clean Al(111), surface Al atom (bonded to 6 Al, and to Cl of the adsorbate; 0.4 Å above the adsorbate-free surface's top heavy atom) beside reacted SiCl4 (split into Cl3Si (on Al) and Cl (on Al)), coverage 0.91 per nm² by r2SCAN+rVV10 (remark: other products may be lower) => shortest Al-Al bond distance 2.84 Å, longest Al–Al bond length 2.87 Å, length of the Al-Cl bond to the adsorbed species 2.19 Å